LAK + Landauer transport run on CsCl-type RuAl Σ3 (112)[1-10] symmetric tilt boundary with W replacing Ru, solute concentration per unit boundary area: 4.59 nm⁻² (remark: the same calculation in r2SCAN missed its lab check on pure metals' clean boundaries; the solute changed the boundary's structure; may not be converged) finished: ΔRA relative to the clean boundary = 0.849 fΩ m², resistance-area product = 1.55 fΩ m², 1 − T̄ (T̄ = mean electron transmission probability) = 67.9 %, area-normalised Landauer conductance, G/A = 0.4389 ×10¹⁵ S/m²
LAK + Landauer transport run on B at the (11-23)[1-100] symmetric tilt boundary in hexagonal close-packed Ru, interstitial segregant, 1.21 atoms/nm² of boundary (remark: the same calculation in r2SCAN missed its lab check on pure metals' clean boundaries; may not be converged) finished: ΔRA relative to the clean boundary = 0.007 fΩ m², resistance-area product = 0.664 fΩ m², 1 − T̄ (T̄ = mean electron transmission probability) = 53.7 %, area-normalised Landauer conductance, G/A = 0.8096 ×10¹⁵ S/m²
PBEsol + Landauer transport run on Zn at the Σ5 [001] symmetric tilt grain boundary with (310) boundary plane in fcc Cu, replacing Cu, 4.95 solute atoms per nm² (remark: the same calculation in r2SCAN missed its lab check on pure metals' clean boundaries; may not be converged) finished: ΔRA relative to the clean boundary = -0.019 fΩ m², resistance-area product = 0.132 fΩ m², 1 − T̄ (T̄ = mean electron transmission probability) = 13.2 %, area-normalised Landauer conductance, G/A = 0.9975 ×10¹⁵ S/m²
PBEsol + Landauer transport run on Ti at the Σ9 (114)[1-10] symmetric tilt grain boundary in bcc Mo, replacing Mo, 1.19 solute atoms per nm² (remark: the same calculation in r2SCAN missed its lab check on pure metals' clean boundaries; may not be converged) finished: ΔRA relative to the clean boundary = -0.014 fΩ m², resistance-area product = 0.825 fΩ m², 1 − T̄ (T̄ = mean electron transmission probability) = 51.2 %, area-normalised Landauer conductance, G/A = 0.6200 ×10¹⁵ S/m²
LAK + Landauer transport run on Al substituting for Ni at the asymmetric 52.2° grain boundary (3 -4 0)/(2 -11 10) (Σ75) in CsCl-type NiAl, lowest arrangement found, 3.25 antisite atoms per nm² (remark: the same calculation in r2SCAN missed its lab check on pure metals' clean boundaries; includes any change in the boundary's own structure; may not be converged) finished: ΔRA relative to the clean boundary = 0.045 fΩ m²